DFT results

- LaAsO3 in P21/m, (11-1) surface: RPBE RPBE-calculated hydrogen adsorption energy ΔE_H* 0.70 eV